{"formula": "orthorhombic hydrogen chloride", "xc": "r2SCAN", "reflectance at 58.4 nm by TDDFT [%]": 6.9, "reflectance at 30.4 nm by TDDFT [%]": 0.23, "depth of absorption at 58.4 nm by TDDFT [nm]": 12.9, "depth of absorption at 30.4 nm by TDDFT [nm]": 332.1, "depth of absorption at 30.4 nm over that at 58.4 nm": 25.8}
{"formula": "radium vanadium sulfide (RaVS3)", "sg": "P63/mmc, #194", "xc": "LDA", "reflectance at 58.4 nm by TDDFT [%]": 23.1, "reflectance at 30.4 nm by TDDFT [%]": 0.19, "depth of absorption at 58.4 nm by TDDFT [nm]": 9.0, "depth of absorption at 30.4 nm by TDDFT [nm]": 76.8}
{"formula": "lithium tin chloride (Li2SnCl6)", "sg": "P-31m, #162", "xc": "LDA", "reflectance at 58.4 nm by TDDFT [%]": 9.4, "reflectance at 30.4 nm by TDDFT [%]": 0.26, "depth of absorption at 58.4 nm by TDDFT [nm]": 11.7, "depth of absorption at 30.4 nm by TDDFT [nm]": 152.0, "depth of absorption at 30.4 nm over that at 58.4 nm": 13.0}
{"formula": "molybdenum chromium boride (MoCrB2)", "sg": "I41md, #109", "xc": "LDA", "reflectance at 58.4 nm by TDDFT [%]": 35.6, "reflectance at 30.4 nm by TDDFT [%]": 1.2, "depth of absorption at 58.4 nm by TDDFT [nm]": 6.3, "depth of absorption at 30.4 nm by TDDFT [nm]": 13.2}
{"formula": "molybdenum rhodium boride (Mo4Rh3B4)", "sg": "Fmmm, #69", "xc": "LDA", "reflectance at 58.4 nm by TDDFT [%]": 27.6, "reflectance at 30.4 nm by TDDFT [%]": 2.65, "depth of absorption at 58.4 nm by TDDFT [nm]": 5.9, "depth of absorption at 30.4 nm by TDDFT [nm]": 8.3}
{"formula": "vanadium chromium carbide (VCr2C2)", "sg": "Cmcm, #63", "xc": "r2SCAN", "reflectance at 58.4 nm by TDDFT [%]": 27.1, "reflectance at 30.4 nm by TDDFT [%]": 0.50, "depth of absorption at 58.4 nm by TDDFT [nm]": 5.9, "depth of absorption at 30.4 nm by TDDFT [nm]": 22.3}
{"formula": "barium magnesium chloride (Ba2MgCl6)", "sg": "Fm-3m, #225", "xc": "LDA", "reflectance at 58.4 nm by TDDFT [%]": 16.9, "reflectance at 30.4 nm by TDDFT [%]": 0.54, "depth of absorption at 58.4 nm by TDDFT [nm]": 7.3, "depth of absorption at 30.4 nm by TDDFT [nm]": 101.5, "depth of absorption at 30.4 nm over that at 58.4 nm": 13.9}
{"formula": "Al3BS6", "sg": "P1, #1", "xc": "LDA", "reflectance at 58.4 nm by TDDFT [%]": 11.0, "depth of absorption at 58.4 nm by TDDFT [nm]": 19.5, "depth of absorption at 30.4 nm by TDDFT [nm]": 274.7}
{"formula": "technetium osmium carbide (Tc2Os7C)", "sg": "P-6m2, #187", "xc": "r2SCAN", "reflectance at 58.4 nm by TDDFT [%]": 41.9, "reflectance at 30.4 nm by TDDFT [%]": 1.16, "depth of absorption at 58.4 nm by TDDFT [nm]": 3.6, "depth of absorption at 30.4 nm by TDDFT [nm]": 20.0}
{"formula": "Tc-Ir-Pt-Be compound TcIr3PtBe3", "sg": "P4mm, #99", "xc": "r2SCAN", "reflectance at 58.4 nm by TDDFT [%]": 32.1, "reflectance at 30.4 nm by TDDFT [%]": 1.42, "depth of absorption at 58.4 nm by TDDFT [nm]": 4.7, "depth of absorption at 30.4 nm by TDDFT [nm]": 16.5}
{"formula": "PbCl2-type thorium disulfide", "sg": "Pnma, #62", "xc": "r2SCAN", "reflectance at 58.4 nm by TDDFT [%]": 9.5, "reflectance at 30.4 nm by TDDFT [%]": 1.03, "depth of absorption at 58.4 nm by TDDFT [nm]": 10.5, "depth of absorption at 30.4 nm by TDDFT [nm]": 42.2, "depth of absorption at 30.4 nm over that at 58.4 nm": 4.0}
{"formula": "cesium rubidium aluminum chloride (Cs2RbAlCl6)", "sg": "Fm-3m, #225", "xc": "LDA", "reflectance at 58.4 nm by TDDFT [%]": 6.1, "reflectance at 30.4 nm by TDDFT [%]": 0.37, "depth of absorption at 58.4 nm by TDDFT [nm]": 12.9, "depth of absorption at 30.4 nm by TDDFT [nm]": 147.0, "depth of absorption at 30.4 nm over that at 58.4 nm": 11.4}